Simulation summary

Formula & Symmetry & Functional & Enthalpy of formation [eV/atom] \\
\hline
Li$_4$Rh & I4/mmm & DFT-r2SCAN & 0.2 \\
Nb$_4$CoSi & P4/mcc & DFT-r2SCAN & -0.3 \\
Mg2AsI & R-3m & r2SCAN+rVV10 & -0.9 \\
Ca2AcPd & Pnma & DFT-r2SCAN & -0.4 \\
YO(IO$_3$) & Pca2$_1$ & DFT-r2SCAN & -1.9 \\
Si(PO$_4$)(OH) & C2/c & r2SCAN+rVV10 & -2.4 \\
BaSbSe$_2$I & P2$_1$2$_1$2$_1$ & r2SCAN+rVV10 & -1.2 \\
Ra$_2$LaNbO$_6$ & C2/m & DFT-r2SCAN & -3.2 \\